First-principles data

Si on B's site next to a vacancy of N in BN [F-43m] (charge +2, atom: B with 3 N at 1.49 to 1.50 Å, 1.8 Å from the defect) was studied in r2SCAN ΔSCF (remark: such values missed their lab check, which had only other elements), where its B 1s BE shift vs. pristine crystal equals 1.38 eV, its initial-state contribution to the B 1s core-level shift relative to the perfect crystal equals 1.95 eV and its core-hole screening component of the boron 1s XPS chemical shift vs. the defect-free crystal equals -0.57 eV.
A B atom (bonded to 3 Cl, and to O of the surface) of intact adsorbed BCl3 on amorphous SiO2 with 4.1 OH per nm² (coverage 0.69 per nm²) was studied in r2SCAN ΔSCF on r2SCAN+rVV10 geometries (remark: not checked against measurements; one small patch, and a learned potential made the glass; the surface is metastable, as it has a lower form), where its B 1s CLS relative to B coordinated to 3 Cl in an isolated BCl3 molecule equals -0.87 eV, its ΔBE_initial(B 1s) vs. B bonded to 3 Cl in BCl3(g) equals -0.06 eV and its final-state relaxation contribution to the B 1s chemical shift from boron bonded to 3 chlorine atoms in the free BCl3 molecule equals -0.81 eV.